Task: estimate the HISS result for a Si dangling bond (backed by two C and one O) near the interface of SiO2 on 3C-SiC(001) (0.8 Å into the 3C-SiC from interface 1) (remark: one site in one model; the same calculation in HSE06 failed its lab check).
Answer: transition level above valence band of 3C-SiC (+1/0) 2.00 eV